Simulation summary

At the PBEsol level, alpha-SrSiO3 (C2/c) shows a conduction-band effective mass of 0.45 m_e.